DFT results

Al2SiO2N2 (space group #11) was studied in AFQMC on cohesion (with the RPA's size correction), where its AFQMC atomization energy per atom equals 6.09 eV/atom and its proportion of the cohesion energy arising from correlation effects equals 32 %.

When TlCl (Pm-3m) is measured, the cohesive energy is 508 kJ/mol (heats of formation). B2 TlCl was studied in AFQMC on cohesion (with the RPA's size correction), where its AFQMC atomization energy per atom equals 3.02 eV/atom and its proportion of the cohesion energy arising from correlation effects equals 43 %.